Simulation summary

compound; theory; remark; reaction energy (each species adsorbed separately) [eV]
reaction MoO(PhMe)* → MoO* + PhMe* on Mo(110); RPBE//rev-vdW-DF2; this method puts whole depositions too far uphill; 0.16
*CH3C(C)C(C)CH2 → *CH2C(C)C(C)CH2 + *H over Ru(0001); optB88-vdW//rev-vdW-DF2; not checked against measurements; 0.08